First-principles data

LiPo2Y (space group R-3m)
functional: DFT-PBEsol
C33: 50.83 GPa
C44: 18.52 GPa
Poisson's ratio ν_H in the Hill approximation: 0.253
polycrystalline longitudinal sound velocity: 2.897 km s⁻¹
polycrystalline shear wave velocity: 1.665 km s⁻¹
Debye temperature derived from elastic moduli: 178.1 K

CdCoOS (space group P4/nmm)
functional: CHGNet 0.3.0 (machine-learned potential)
G_H: 13.90 GPa
polycrystalline Young's modulus (Hill): 37.66 GPa
C11: 78.44 GPa
C12: 63.48 GPa
C13: 21.79 GPa
C33: 50.10 GPa